Simulation summary

r²SCAN gives the orthorhombic MnFeCo₆ (100) surface in Amm2 a surface energy per unit area of 2.4 J m⁻². r²SCAN predicts that the (110) surface of ZrFe4Al in F-43m has a surface energy per unit area of 2.2 J m⁻². r²SCAN predicts that the cubic Fe₂CrAl (210) surface in F4̄3m has a surface energy per unit area of 2.2 J m⁻². r²SCAN predicts that the (100) surface of In2AlSb3 in I-4m2 has a surface energy per unit area of 0.5 J m⁻².